{"compound": "C3 Pb1 Si3 Sn1", "space_group": "Pm", "method": "GGA-PBE", "mean interatomic distance between lead and its 3 nearest neighbouring atoms [angstrom]": 3.013}
{"compound": "C3 Ge1 Pb2 Si1 Sn1", "space_group": "P1", "method": "GGA-PBEsol", "mean interatomic distance between lead and its 3 nearest neighbouring atoms [angstrom]": 2.357}